DFT results

* MnC2O6 (space group P21/c), spin polarisation off: revTPSS (remark: doubtful: it includes the strain energy of another functional's geometry) energy difference ΔE with respect to the ferromagnetically initialised state 1868 meV per Mn atom
* Mn2SeSO8 (space group Amm2), spin polarisation off: rSCAN (remark: doubtful: it includes the strain energy of another functional's geometry) energy difference ΔE with respect to the ferromagnetically initialised state 2467 meV per Mn atom
* SrMnO3 (space group P63/mmc), no spin: DFT-PBE (remark: doubtful) energy difference ΔE with respect to the ferromagnetically initialised state 727.0 meV per Mn atom
* MnS2 (manganese disulfide) (space group Pa-3), spin polarisation off: DFT-PBEsol energy difference ΔE with respect to the ferromagnetically initialised state 220.0 meV per Mn atom
* MnSb2Se4 (space group C2/m), AFM, alternating (001) planes: optB88-vdW (remark: doubtful: it includes the strain energy of another functional's geometry) energy difference ΔE with respect to the ferromagnetically initialised state -6.63 meV per Mn atom
* YMn2GeC (space group Cmcm), spin polarisation off: DFT-r2SCAN (remark: doubtful: it includes the strain energy of another functional's geometry) energy difference ΔE with respect to the ferromagnetically initialised state 387.4 meV per Mn atom
* CaMnN2 (space group P63/mmc), spins alternating (0001) planes: DFT (LDA) (remark: doubtful: it includes the strain energy of another functional's geometry) energy difference ΔE with respect to the ferromagnetically initialised state -6.50 meV per Mn atom
* Cd3Mn2Te5 (space group R-3m), spins alternating (10-10) planes: DFT-PBE (remark: doubtful: it includes the strain energy of another functional's geometry) energy difference ΔE with respect to the ferromagnetically initialised state -31.17 meV per Mn atom
* Mn2OS (space group R-3m), spin polarisation off: DFT-r2SCAN (remark: doubtful: it includes the strain energy of another functional's geometry) energy difference ΔE with respect to the ferromagnetically initialised state 2008 meV per Mn atom